Computed values

| Crystal | Case | Theory | Remark | Reverse activation barrier from the adsorbed product [eV] |
|---|---|---|---|---|
| reaction cyclo[CCCHCHCH]* → CHCHCHCC* on Al-terminated RuAl(100) precovered with 5.6 Cl per nm² | simulation cell of 1.07 nm² in the surface plane | RPBE//rev-vdW-DF2 | the surface itself rearranges; the search may have missed a lower arrangement of the layer | 0.61 |